Relaxed structures from a DFT study of Ru on Mg's site in MgZn7Se8 (F-43m)

They can include metastable forms and reference structures, such as a clean host or a free molecule. Learned potentials proposed many of the starting structures, and made any amorphous part.

A periodic cell (Mg3RuSe32Zn28, atomic moments summing to 1.7 μB), relaxed in r2SCAN with forces of up to 0.11 eV/Å left:
64
Lattice="0 11.4043 0 -11.4043 0 0 0 0 11.4043" pbc="T T T"
Zn -5.71 0.005 0
Zn -2.81 2.833 0.029
Zn -2.831 8.548 0.02
Ru -11.358 11.387 0.003
Se -4.261 1.416 1.423
Se -10.043 1.501 1.391
Se -7.158 4.231 1.446
Se -1.433 4.311 1.434
Se -9.974 7.135 1.423
Se -7.16 9.992 1.405
Se -1.429 9.963 1.432
Se -4.259 7.174 1.463
Zn -8.616 0.019 2.799
Zn -5.705 2.833 2.84
Zn -8.551 5.689 2.837
Zn -0.02 8.547 2.839
Zn -5.728 8.576 2.844
Zn -2.826 11.384 2.836
Zn -0.032 2.879 2.86
Zn -2.877 5.721 2.868
Se -7.181 1.441 4.21
Se -9.94 4.242 4.242
Se -4.248 9.954 4.235
Se -1.43 1.428 4.272
Se -4.276 4.259 4.278
Se -7.125 7.123 4.263
Se -1.471 7.168 4.255
Se -9.989 9.987 4.254
Mg -5.692 0.014 5.699
Zn 0 0.007 5.699
Zn -8.55 2.834 5.691
Zn -2.852 2.832 5.721
Zn -5.7 5.694 5.7
Mg -0.006 5.694 5.699
Zn -8.546 8.567 5.677
Zn -2.869 8.569 5.71
Se -9.97 1.425 7.125
Se -7.111 4.256 7.123
Se -4.267 7.119 7.133
Se -9.928 7.156 7.131
Se -7.144 9.943 7.145
Se -1.419 9.984 7.126
Se -4.211 1.436 7.202
Se -1.45 4.225 7.173
Zn -8.527 5.713 8.531
Zn -0.004 8.521 8.526
Zn -8.563 11.376 8.541
Zn -5.7 2.823 8.573
Zn -11.371 2.854 8.569
Zn -2.852 5.677 8.564
Zn -5.677 8.569 8.554
Zn -2.789 11.399 8.61
Se -7.148 7.175 9.938
Se -9.993 9.953 9.91
Se -7.15 1.414 9.974
Se -1.325 1.429 10.038
Se -4.225 4.209 9.96
Se -9.963 4.31 9.964
Se -1.429 7.126 9.968
Se -4.254 9.986 9.995
Zn -8.573 2.861 11.383
Mg -5.694 5.697 11.401
Zn 0.001 5.717 11.402
Zn -8.588 8.562 11.375

A periodic cell (Mg3RuSe32Zn28, atomic moments summing to 3.4 μB), relaxed in r2SCAN:
64
Lattice="0 11.4043 0 -11.4043 0 0 0 0 11.4043" pbc="T T T"
Zn -2.839 2.838 0.013
Zn -8.565 8.554 0
Se -4.277 1.429 1.425
Se -7.162 4.24 1.445
Se -1.426 4.281 1.424
Se -9.977 7.129 1.419
Se -4.234 7.176 1.45
Se -7.13 9.98 1.416
Se -9.953 1.45 1.472
Se -1.442 9.971 1.459
Zn -5.711 2.851 2.85
Zn -8.554 5.691 2.846
Zn -11.397 8.558 2.84
Zn -5.707 8.556 2.845
Zn -2.852 0.005 2.85
Zn -0.015 2.851 2.851
Zn -2.858 5.711 2.852
Zn -8.553 11.395 2.853
Se -7.159 1.458 4.243
Se -9.946 4.242 4.241
Se -1.454 7.167 4.236
Se -4.243 9.945 4.237
Se -1.428 1.429 4.277
Se -4.272 4.276 4.271
Se -7.125 7.124 4.266
Se -9.975 9.977 4.274
Mg -5.694 0.002 5.696
Zn -0.001 -0.001 5.7
Zn -8.554 2.847 5.701
Zn -2.852 2.851 5.711
Mg -11.403 5.707 5.696
Zn -5.7 5.698 5.7
Zn -8.549 8.548 5.696
Zn -2.854 8.55 5.697
Se -9.973 1.424 7.125
Se -7.121 4.272 7.126
Se -4.268 7.124 7.126
Se -7.149 9.943 7.147
Se -1.424 9.976 7.123
Se -4.24 1.456 7.161
Se -1.448 4.243 7.157
Se -9.94 7.159 7.157
Zn -8.549 5.695 8.548
Zn -5.701 8.549 8.548
Zn -8.542 11.4 8.542
Zn -11.393 2.845 8.556
Zn -5.699 2.841 8.558
Zn -2.848 5.688 8.553
Zn -0.005 8.547 8.552
Zn -2.849 11.393 8.556
Se -1.45 1.45 9.936
Se -7.163 7.163 9.943
Se -9.946 9.957 9.928
Se -7.129 1.424 9.975
Se -4.235 4.234 9.95
Se -9.975 4.275 9.976
Se -1.422 7.129 9.976
Se -4.274 9.977 9.975
Ru -11.39 0.005 11.394
Zn -5.701 -0.001 11.402
Zn -8.566 2.838 11.398
Mg -5.695 5.707 11.402
Zn 0 5.698 11.402
Zn -2.832 8.567 11.396

A periodic cell (Mg3RuSe32Zn28, charge +2), relaxed in r2SCAN:
64
Lattice="0 11.4043 0 -11.4043 0 0 0 0 11.4043" pbc="T T T"
Zn -2.886 2.869 0.061
Zn -8.536 8.519 0.059
Se -1.351 10.054 1.337
Se -10.035 1.37 1.385
Se -4.3 1.42 1.416
Se -7.183 4.222 1.445
Se -1.435 4.283 1.423
Se -9.985 7.106 1.416
Se -4.218 7.187 1.444
Se -7.123 9.97 1.422
Zn -2.875 0.062 2.856
Zn -5.725 2.854 2.856
Zn -0.075 2.869 2.877
Zn -8.553 5.68 2.856
Zn -2.874 5.709 2.858
Zn -11.343 8.53 2.857
Zn -5.698 8.531 2.857
Zn -8.536 11.331 2.877
Se -7.186 1.447 4.221
Se -9.958 4.218 4.221
Se -1.458 7.189 4.204
Se -4.217 9.947 4.203
Se -1.436 1.422 4.284
Se -4.284 4.273 4.267
Se -7.134 7.12 4.267
Se -9.983 9.97 4.284
Zn -8.561 2.844 5.691
Zn -2.874 2.858 5.708
Zn -5.718 5.688 5.693
Mg -0.017 5.706 5.691
Zn -8.549 8.531 5.708
Zn -2.87 8.536 5.684
Mg -5.698 11.388 5.691
Zn -0.018 11.389 5.698
Se -9.99 1.415 7.111
Se -7.139 4.267 7.115
Se -4.285 7.12 7.113
Se -1.436 9.97 7.114
Se -4.231 1.449 7.178
Se -1.457 4.22 7.174
Se -9.956 7.174 7.178
Se -7.186 9.947 7.174
Zn -8.543 0.048 8.527
Zn -5.719 2.847 8.538
Zn -11.355 2.863 8.527
Zn -8.557 5.686 8.538
Zn -2.872 5.686 8.536
Zn -5.719 8.534 8.535
Zn -0.071 8.522 8.528
Zn -2.882 11.336 8.529
Se -4.233 4.214 9.94
Se -7.19 7.172 9.939
Se -7.133 1.421 9.974
Se -1.388 1.37 10.027
Se -9.985 4.274 9.975
Se -1.433 7.11 9.97
Se -10.036 10.017 10.027
Se -4.296 9.973 9.97
Zn -2.872 8.535 11.332
Ru -11.385 0.019 11.379
Zn -8.544 2.862 11.355
Mg -5.7 5.705 11.402
Zn -0.015 5.686 11.395
Zn -5.721 11.392 11.395

A periodic cell (Mg3RuSe32Zn28, charge +4, atomic moments summing to 1.6 μB), relaxed in r2SCAN:
64
Lattice="0 11.4043 0 -11.4043 0 0 0 0 11.4043" pbc="T T T"
Mg -5.703 5.699 0.002
Zn -2.9 2.893 0.085
Zn -8.509 8.503 0.084
Se -1.313 10.09 1.311
Se -10.038 1.365 1.365
Se -4.294 1.421 1.415
Se -1.416 4.285 1.416
Se -9.979 7.108 1.415
Se -7.116 9.985 1.417
Se -7.185 4.217 1.456
Se -4.205 7.196 1.459
Zn -2.907 0.105 2.905
Zn -5.716 2.861 2.873
Zn -0.085 2.894 2.9
Zn -8.539 5.686 2.872
Zn -2.869 5.691 2.868
Zn -11.298 8.494 2.903
Zn -5.708 8.532 2.868
Zn -8.508 11.318 2.899
Se -7.184 1.456 4.219
Se -9.946 4.218 4.218
Se -1.459 7.196 4.205
Se -4.205 9.943 4.204
Se -1.416 1.422 4.292
Se -4.272 4.272 4.271
Se -7.126 7.127 4.272
Se -9.978 9.982 4.289
Zn -8.53 2.872 5.704
Zn -2.874 2.86 5.715
Zn -5.688 5.709 5.687
Mg -0.004 5.698 5.702
Zn -8.538 8.528 5.712
Zn -2.869 8.532 5.707
Zn -11.401 11.399 5.712
Mg -5.704 11.396 5.702
Se -9.97 1.431 7.108
Se -7.111 4.291 7.111
Se -4.273 7.127 7.126
Se -1.417 9.985 7.116
Se -4.22 1.455 7.184
Se -1.457 4.215 7.184
Se -9.946 7.185 7.183
Se -7.187 9.945 7.185
Zn -8.512 0.082 8.511
Zn -11.32 2.89 8.509
Zn -5.705 2.872 8.53
Zn -8.53 5.698 8.53
Zn -2.873 5.686 8.538
Zn -5.713 8.528 8.536
Zn -0.085 8.503 8.508
Zn -2.899 11.318 8.508
Se -4.217 4.217 9.945
Se -7.184 7.186 9.945
Se -7.109 1.431 9.97
Se -1.365 1.363 10.039
Se -9.968 4.291 9.968
Se -1.417 7.109 9.977
Se -10.04 10.037 10.039
Se -4.289 9.982 9.976
Zn -8.511 2.89 11.319
Zn -2.903 8.495 11.298
Ru -11.376 0.026 11.377
Zn -11.402 5.685 11.398
Zn -5.713 11.398 11.398

A periodic cell (Mg3RuSe32Zn28, charge -2, atomic moments summing to 1.9 μB), relaxed in r2SCAN with forces of up to 0.28 eV/Å left:
64
Lattice="0 11.4043 0 -11.4043 0 0 0 0 11.4043" pbc="T T T"
Zn -8.574 2.828 0.039
Mg -5.712 5.691 0.005
Zn -2.843 8.558 0.016
Ru -0.106 11.302 0.093
Se -9.989 1.415 1.39
Se -4.256 1.43 1.412
Se -1.413 4.279 1.41
Se -9.971 7.144 1.413
Se -7.124 9.988 1.41
Se -7.152 4.247 1.479
Se -4.255 7.144 1.46
Se -1.527 9.879 1.527
Zn -8.583 0.045 2.801
Zn -11.356 2.821 2.804
Zn -5.679 2.846 2.835
Zn -8.551 5.721 2.834
Zn -2.835 5.692 2.833
Zn -5.706 8.565 2.832
Zn -0.016 8.557 2.844
Zn -2.846 11.388 2.848
Se -7.148 1.46 4.234
Se -9.938 4.255 4.236
Se -1.412 1.431 4.259
Se -4.269 4.282 4.266
Se -7.116 7.132 4.266
Se -1.462 7.144 4.254
Se -4.258 9.938 4.257
Se -9.97 9.987 4.258
Zn -11.391 0.007 5.694
Zn -8.565 2.833 5.693
Zn -2.838 2.849 5.678
Zn -5.703 5.695 5.702
Mg -0.005 5.691 5.71
Zn -8.548 8.564 5.678
Zn -2.833 8.567 5.706
Mg -5.712 11.397 5.71
Se -9.974 1.428 7.131
Se -4.238 1.463 7.146
Se -7.129 4.268 7.127
Se -4.269 7.134 7.116
Se -9.936 7.163 7.145
Se -1.411 9.989 7.124
Se -1.481 4.251 7.151
Se -7.151 9.922 7.153
Zn -2.805 0.047 8.581
Zn -5.698 2.832 8.566
Zn -0.037 2.834 8.569
Zn -8.561 5.702 8.562
Zn -2.837 5.725 8.552
Zn -11.352 8.594 8.581
Zn -5.677 8.565 8.553
Zn -8.571 11.364 8.571
Se -4.24 4.257 9.936
Se -7.147 7.164 9.938
Se -7.132 1.426 9.976
Se -1.394 1.423 9.98
Se -9.971 4.271 9.972
Se -1.412 7.144 9.971
Se -9.984 10.011 9.983
Se -4.256 9.988 9.971
Zn -5.693 0.007 11.392
Zn -2.808 2.823 11.353
Zn -11.39 5.706 11.39
Zn -8.582 8.595 11.353

A periodic cell (Mg3RuSe32Zn28, charge -1, atomic moments summing to 2.5 μB), relaxed in r2SCAN:
64
Lattice="0 11.4043 0 -11.4043 0 0 0 0 11.4043" pbc="T T T"
Zn -8.575 2.828 0.033
Mg -5.7 5.704 -0.001
Zn -2.827 8.573 0.032
Ru -0.003 11.401 0.003
Se -9.96 1.446 1.44
Se -4.259 1.423 1.417
Se -1.416 4.269 1.416
Se -9.978 7.141 1.417
Se -7.136 9.987 1.414
Se -1.445 9.958 1.446
Se -7.151 4.248 1.459
Se -4.245 7.158 1.459
Zn -8.575 0.033 2.826
Zn -11.372 2.83 2.828
Zn -5.692 2.835 2.836
Zn -8.566 5.704 2.836
Zn -2.838 5.693 2.835
Zn -5.711 8.566 2.833
Zn -0.031 8.574 2.827
Zn -2.829 11.372 2.83
Se -7.153 1.46 4.245
Se -9.941 4.248 4.249
Se -1.459 7.156 4.242
Se -4.247 9.942 4.243
Se -1.419 1.424 4.26
Se -4.266 4.272 4.266
Se -7.127 7.131 4.265
Se -9.976 9.983 4.258
Zn -8.564 2.833 5.709
Zn -2.84 2.834 5.694
Zn -5.699 5.697 5.697
Mg 0 5.704 5.701
Zn -8.563 8.56 5.689
Zn -2.838 8.563 5.702
Zn -11.401 11.402 5.697
Mg -5.7 11.402 5.701
Se -9.981 1.421 7.137
Se -7.126 4.27 7.126
Se -4.267 7.131 7.124
Se -1.418 9.984 7.133
Se -4.247 1.459 7.155
Se -1.46 4.247 7.151
Se -9.939 7.155 7.154
Se -7.154 9.94 7.152
Zn -2.824 0.032 8.575
Zn -5.712 2.831 8.567
Zn -0.032 2.828 8.574
Zn -8.561 5.688 8.562
Zn -2.841 5.702 8.563
Zn -11.371 8.576 8.574
Zn -5.69 8.562 8.562
Zn -8.575 11.369 8.573
Se -4.249 4.246 9.942
Se -7.154 7.156 9.939
Se -7.14 1.42 9.981
Se -1.439 1.445 9.959
Se -9.978 4.263 9.978
Se -1.42 7.141 9.975
Se -9.96 9.964 9.959
Se -4.257 9.982 9.976
Zn -2.826 2.829 11.371
Zn -11.401 5.702 11.396
Zn -8.576 8.575 11.37
Zn -5.695 11.402 11.398

A periodic cell (Mg3RuSe32Zn28, charge +1, atomic moments summing to 0.8 μB), relaxed in r2SCAN:
64
Lattice="0 11.4043 0 -11.4043 0 0 0 0 11.4043" pbc="T T T"
Zn -2.822 2.833 0.034
Zn -8.566 8.584 0.032
Ru -0.035 11.36 0.036
Se -10.009 1.392 1.322
Se -4.265 1.421 1.422
Se -7.175 4.229 1.445
Se -1.414 4.291 1.414
Se -9.983 7.142 1.419
Se -7.108 9.987 1.415
Se -4.251 7.149 1.47
Se -1.457 9.954 1.457
Zn -5.709 2.846 2.836
Zn -0.033 2.834 2.821
Zn -8.56 5.696 2.832
Zn -8.565 11.37 2.821
Zn -2.884 0.005 2.883
Zn -2.866 5.683 2.865
Zn -11.4 8.524 2.879
Zn -5.716 8.533 2.866
Se -7.183 1.449 4.207
Se -9.956 4.221 4.204
Se -1.421 1.42 4.262
Se -4.278 4.254 4.278
Se -7.144 7.116 4.277
Se -1.47 7.148 4.251
Se -4.255 9.931 4.254
Se -9.98 9.978 4.261
Zn -11.39 0.009 5.687
Mg -5.707 0.007 5.707
Zn -2.834 2.843 5.704
Zn -8.54 2.866 5.677
Mg -11.395 5.696 5.706
Zn -5.696 5.699 5.695
Zn -2.867 8.533 5.714
Zn -8.555 8.559 5.7
Se -9.963 1.44 7.1
Se -7.12 4.282 7.12
Se -4.277 7.115 7.142
Se -1.417 9.987 7.108
Se -4.205 1.448 7.181
Se -1.444 4.226 7.173
Se -9.955 7.197 7.181
Se -7.174 9.952 7.171
Zn -8.531 0.054 8.531
Zn -11.355 2.86 8.537
Zn -5.676 2.864 8.539
Zn -8.541 5.725 8.539
Zn -2.831 5.693 8.557
Zn -5.704 8.557 8.551
Zn -0.032 8.584 8.566
Zn -2.822 11.369 8.566
Se -7.101 1.441 9.962
Se -1.322 1.39 10.01
Se -4.204 4.22 9.955
Se -9.963 4.295 9.961
Se -1.42 7.142 9.982
Se -7.183 7.195 9.954
Se -4.264 9.977 9.978
Se -10.001 10.086 10
Zn -5.688 0.009 11.389
Zn -8.537 2.863 11.354
Zn -11.39 5.71 11.388
Mg -5.705 5.696 11.394
Zn -2.88 8.524 11.399

A periodic cell (Mg3RuSe32Zn28, charge +3, atomic moments summing to 0.8 μB), relaxed in r2SCAN:
64
Lattice="0 11.4043 0 -11.4043 0 0 0 0 11.4043" pbc="T T T"
Mg -5.709 5.697 -0.001
Zn -2.898 2.881 0.077
Zn -8.524 8.507 0.077
Se -1.327 10.078 1.34
Se -10.046 1.359 1.385
Se -4.303 1.42 1.413
Se -1.428 4.281 1.418
Se -9.986 7.102 1.412
Se -7.124 9.978 1.417
Se -7.192 4.213 1.454
Se -4.214 7.192 1.454
Zn -2.895 0.084 2.873
Zn -5.728 2.846 2.863
Zn -0.08 2.88 2.882
Zn -8.56 5.677 2.862
Zn -2.873 5.693 2.859
Zn -11.321 8.511 2.873
Zn -5.714 8.532 2.858
Zn -8.525 11.325 2.883
Se -7.194 1.447 4.225
Se -9.96 4.212 4.224
Se -1.46 7.191 4.201
Se -4.215 9.945 4.2
Se -1.428 1.422 4.283
Se -4.286 4.269 4.265
Se -7.138 7.12 4.264
Se -9.984 9.978 4.283
Zn -8.554 2.852 5.701
Zn -2.878 2.86 5.707
Zn -5.716 5.691 5.686
Mg -0.017 5.702 5.692
Zn -8.547 8.527 5.707
Zn -2.879 8.526 5.686
Mg -5.703 11.389 5.693
Zn -0.021 11.385 5.7
Se -9.993 1.412 7.112
Se -7.132 4.274 7.117
Se -4.288 7.117 7.115
Se -1.433 9.972 7.115
Se -4.226 1.45 7.178
Se -1.46 4.216 7.178
Se -9.956 7.179 7.177
Se -7.19 9.945 7.177
Zn -8.529 0.061 8.519
Zn -11.343 2.877 8.52
Zn -5.717 2.852 8.531
Zn -8.553 5.689 8.53
Zn -2.876 5.686 8.534
Zn -5.719 8.53 8.534
Zn -0.079 8.511 8.52
Zn -2.894 11.325 8.52
Se -4.226 4.212 9.939
Se -7.194 7.179 9.939
Se -7.123 1.424 9.97
Se -1.371 1.36 10.024
Se -9.981 4.283 9.971
Se -1.431 7.109 9.974
Se -10.045 10.034 10.024
Se -4.297 9.975 9.974
Zn -8.528 2.878 11.326
Zn -2.895 8.511 11.309
Ru -11.385 0.019 11.377
Zn -0.014 5.683 11.393
Zn -5.722 11.393 11.393

A periodic cell (Mg7RuSe64Zn56, atomic moments summing to 3.4 μB), relaxed in r2SCAN:
128
Lattice="-11.4043 0 11.4043 0 11.4043 11.4043 -11.4043 11.4043 0" pbc="T T T"
Zn -2.849 2.851 0.006
Zn -8.549 8.548 0.002
Zn -5.701 2.852 2.848
Zn -2.852 5.703 2.85
Zn -11.406 8.567 2.842
Zn -5.708 8.557 2.848
Zn -11.404 14.248 2.848
Zn -14.253 11.403 2.855
Zn -8.553 11.408 2.858
Se -4.277 4.276 4.276
Se -7.13 7.128 4.276
Se -9.979 9.977 4.276
Se -12.831 12.833 4.277
Zn -8.556 2.852 5.702
Zn -2.853 2.854 5.706
Zn -5.704 5.704 5.704
Zn -14.256 8.552 5.704
Zn -8.554 8.555 5.704
Zn -2.853 8.555 5.702
Mg -17.105 11.402 5.701
Zn -11.406 11.405 5.702
Mg -5.701 11.404 5.703
Zn -8.551 14.254 5.704
Mg -11.402 17.104 5.703
Se -7.13 4.275 7.13
Se -4.276 7.128 7.13
Se -12.83 9.978 7.129
Se -9.979 12.828 7.129
Se -9.944 7.16 7.162
Se -7.161 9.942 7.164
Se -15.65 12.865 7.163
Se -12.867 15.648 7.166
Zn -5.707 2.85 8.558
Zn -14.252 5.7 8.555
Zn -8.557 5.7 8.558
Zn -2.849 5.708 8.557
Zn -17.102 8.551 8.55
Zn -11.405 8.554 8.554
Zn -5.7 8.557 8.557
Zn -14.257 11.404 8.554
Zn -8.553 11.405 8.552
Zn -11.406 14.255 8.553
Zn -5.703 14.254 8.554
Zn -8.552 17.104 8.553
Se -7.16 7.161 9.944
Se -9.942 9.944 9.943
Se -12.863 12.863 9.945
Se -15.645 15.646 9.942
Se -9.986 4.267 9.98
Se -12.83 7.128 9.98
Se -15.682 9.977 9.979
Se -4.268 9.983 9.978
Se -18.54 12.823 9.978
Se -7.128 12.827 9.98
Se -9.979 15.677 9.979
Se -12.82 18.539 9.978
Zn -8.553 2.852 11.399
Zn -11.406 5.702 11.405
Zn -14.256 8.555 11.405
Zn -8.554 8.553 11.404
Zn -2.85 8.554 11.397
Ru -22.799 11.405 11.399
Zn -17.111 11.403 11.404
Mg -11.404 11.401 11.405
Zn -5.7 11.405 11.405
Zn -14.258 14.254 11.404
Zn -8.553 14.256 11.405
Mg -17.105 17.105 11.406
Zn -11.405 17.105 11.404
Mg -5.702 17.103 11.403
Se -12.825 4.268 12.833
Se -9.98 7.127 12.83
Se -18.541 9.982 12.83
Se -7.128 9.978 12.829
Se -21.341 12.849 12.846
Se -15.682 12.826 12.829
Se -4.268 12.826 12.832
Se -12.83 15.676 12.829
Se -9.986 18.54 12.827
Se -12.871 21.365 12.841
Se -15.649 7.163 12.864
Se -12.866 9.943 12.865
Se -9.944 12.863 12.863
Se -18.563 15.646 12.867
Se -7.165 15.647 12.866
Se -15.647 18.566 12.865
Zn -8.553 5.701 14.251
Zn -11.406 8.555 14.255
Zn -5.704 8.552 14.255
Zn -14.256 11.405 14.255
Zn -8.554 11.405 14.256
Zn -17.105 14.256 14.254
Zn -11.405 14.254 14.256
Zn -14.255 17.107 14.254
Zn -8.557 17.112 14.251
Se -12.864 7.161 15.647
Se -15.648 9.943 15.643
Se -7.159 12.865 15.646
Se -21.344 15.643 15.644
Se -9.942 15.648 15.643
Se -12.863 18.571 15.642
Se -15.648 21.343 15.648
Se -9.978 9.976 15.681
Se -12.83 12.827 15.68
Se -18.559 12.868 15.65
Se -15.679 15.68 15.679
Se -18.531 18.524 15.678
Zn -8.549 8.552 17.101
Zn -11.405 11.404 17.108
Zn -14.256 14.256 17.104
Zn -17.105 17.104 17.106
Mg -11.406 17.105 17.106
Se -12.829 9.976 18.533
Se -9.979 12.829 18.533
Se -18.53 15.679 18.533
Se -15.677 18.524 18.533
Se -15.649 12.869 18.561
Se -12.865 15.639 18.57
Se -21.343 18.569 18.566
Se -18.562 21.342 18.563
Zn -11.401 8.561 19.96
Zn -14.255 11.407 19.952
Zn -8.552 11.401 19.95
Zn -11.406 14.244 19.964
Se -15.646 15.646 21.345
Se -18.559 18.563 21.342
Se -12.868 12.845 21.368
Se -21.336 21.358 21.364

A periodic cell (Mg7RuSe64Zn56, charge +2), relaxed in r2SCAN:
128
Lattice="-11.4043 0 11.4043 0 11.4043 11.4043 -11.4043 11.4043 0" pbc="T T T"
Mg -5.698 5.7 0.002
Ru -11.393 11.394 0.001
Zn -2.867 2.881 0.076
Zn -8.522 8.534 0.07
Zn -2.87 0.084 2.875
Zn -5.722 2.874 2.872
Zn -0.068 2.882 2.879
Zn -8.534 5.687 2.871
Zn -2.872 5.728 2.875
Zn -11.328 8.539 2.875
Zn -5.682 8.536 2.874
Zn -8.527 11.342 2.878
Se -4.277 4.278 4.28
Se -7.125 7.125 4.281
Se -9.975 9.984 4.295
Se -12.824 12.833 4.297
Mg -5.698 0.007 5.702
Zn -8.536 2.871 5.687
Zn -2.87 2.874 5.725
Mg -11.4 5.702 5.704
Zn -5.702 5.703 5.709
Mg -0.001 5.702 5.705
Zn -8.532 8.537 5.723
Zn -2.867 8.54 5.689
Zn -14.241 8.566 5.709
Zn -11.402 11.407 5.741
Zn -8.557 14.25 5.714
Se -7.128 4.275 7.133
Se -4.275 7.128 7.131
Se -12.829 9.978 7.138
Se -9.973 12.834 7.138
Se -9.95 7.162 7.162
Se -7.159 9.953 7.163
Se -15.646 12.858 7.165
Se -12.856 15.649 7.165
Zn -8.525 0.076 8.532
Zn -11.33 2.877 8.539
Zn -5.685 2.869 8.541
Zn -8.536 5.724 8.54
Zn -2.866 5.69 8.539
Zn -5.718 8.54 8.538
Zn -0.064 8.534 8.53
Zn -2.868 11.342 8.536
Zn -14.244 5.716 8.56
Zn -17.092 8.565 8.562
Zn -11.396 8.56 8.561
Zn -14.249 11.414 8.562
Zn -8.557 11.399 8.56
Zn -11.411 14.253 8.561
Zn -5.706 14.251 8.562
Zn -8.559 17.102 8.563
Se -9.944 9.946 9.948
Se -9.977 4.296 9.986
Se -12.83 7.136 9.98
Se -7.158 7.163 9.955
Se -15.672 9.978 9.981
Se -4.289 9.984 9.981
Se -18.515 12.83 9.988
Se -7.133 12.834 9.977
Se -12.86 12.862 9.95
Se -15.643 15.648 9.953
Se -9.974 15.675 9.978
Se -12.823 18.522 9.983
Zn -8.531 2.878 11.342
Zn -2.871 8.539 11.334
Zn -11.404 5.741 11.408
Mg -5.699 5.703 11.403
Zn -14.249 8.561 11.414
Zn -8.557 8.561 11.4
Zn -17.071 11.406 11.409
Mg -11.403 11.403 11.406
Zn -5.737 11.408 11.405
Zn -14.249 14.252 11.4
Zn -8.558 14.252 11.413
Zn -11.402 17.075 11.407
Se -12.828 4.299 12.836
Se -9.976 7.137 12.835
Se -18.514 9.98 12.835
Se -7.134 9.979 12.833
Se -21.445 12.773 12.77
Se -15.671 12.832 12.836
Se -4.291 12.833 12.828
Se -12.829 15.675 12.834
Se -9.976 18.521 12.828
Se -12.774 21.445 12.778
Se -15.648 7.162 12.858
Se -12.862 9.946 12.866
Se -9.946 12.863 12.863
Se -18.589 15.624 12.864
Se -7.161 15.649 12.858
Se -15.619 18.593 12.858
Zn -8.558 5.718 14.249
Zn -5.707 8.567 14.246
Zn -14.242 17.105 14.247
Zn -11.411 8.561 14.254
Zn -14.249 11.399 14.254
Zn -8.559 11.414 14.252
Zn -17.094 14.251 14.251
Zn -11.397 14.252 14.252
Se -18.586 12.863 15.625
Se -7.161 12.858 15.649
Se -21.348 15.625 15.624
Se -9.95 15.648 15.647
Se -12.852 18.594 15.623
Se -15.617 21.359 15.622
Se -12.856 7.163 15.653
Se -15.645 9.952 15.651
Se -9.977 9.979 15.677
Se -12.831 12.832 15.676
Se -15.673 15.683 15.68
Se -18.529 18.539 15.679
Zn -8.559 8.566 17.098
Mg -17.102 11.408 17.111
Zn -11.404 11.407 17.076
Zn -14.245 14.253 17.101
Zn -17.103 17.112 17.107
Se -12.826 9.982 18.522
Se -9.979 12.83 18.521
Se -18.53 15.681 18.536
Se -15.673 18.538 18.533
Se -15.616 12.862 18.595
Se -12.854 15.621 18.597
Se -21.35 18.591 18.589
Se -18.586 21.357 18.592
Se -15.614 15.622 21.354
Se -18.584 18.591 21.354
Se -21.429 21.439 21.436
Se -12.76 12.769 21.456
